orthorhombic GdBiF6 (Pmc21) / r2SCAN meta-GGA / bulk modulus B_0: 118 GPa